WC predicts that rhombohedral AgInSe2 (R-3m) has a near-Fermi-level density of states (DOS, window half-width ≈ 0.2 eV) of 0.321 states/eV per atom and an average Fermi velocity of 4.077 10⁵ m/s.